DFT results

When a Ga atom (bonded to 5 O; 2.72 Å from the defect) at interstitial H (charge +1; as a hydroxyl; nearest metals Ga at 2.4 Å, Ga at 2.4 Å, Ga at 2.7 Å, In at 3.1 Å and Ga at 3.1 Å) in amorphous 1:4:1 indium-gallium-zinc oxide is calculated with r2SCAN (remark: not checked against measurements; a learned potential made the glass; without the cell's charged background, about 0.2 eV higher per unit of positive charge; with the core hole its sign may differ), the initial-state ΔBE(Ga 1s) vs. the Ga mean in the defect-free film is -0.09 eV and the Ga 1s binding energy shift in the initial-state approximation, relative to the same atom without the defect is 0.20 eV.
We ran r2SCAN on a Ga atom (bonded to 4 O; 3.76 Å from the defect) at an O vacancy (charge +2; the missing O was bonded to 1 In, 1 Ga and 1 Zn; nearest metals Zn at 1.7 Å, Ga at 1.9 Å, In at 2.3 Å, Ga at 3.5 Å and Ga at 3.8 Å) in amorphous 2:3:1 indium-gallium-zinc oxide (remark: not checked against measurements; a learned potential made the glass; without the cell's charged background, about 0.2 eV higher per unit of positive charge; with the core hole its sign may differ) and found that its initial-state ΔBE(Ga 1s) vs. the Ga mean in the defect-free film is 0.25 eV and its Ga 1s binding energy shift in the initial-state approximation, relative to the same atom without the defect is 0.12 eV.